DFT results

GGA-PBEsol gives Ga₄InP₃Sb₂ (No. 160) a frequency of the lowest Γ-point optical mode (negative values denote imaginary frequencies) of 36.12 cm-1.

rVV10 gives indium monoselenide (No. 12) (-0.75% biaxial strain in the (100) plane) (remark: doubtful: it relaxed to a cell whose proportions differ from the given one's by over 8%) a frequency of the lowest Γ-point optical mode (negative values denote imaginary frequencies) of 49.36 cm-1.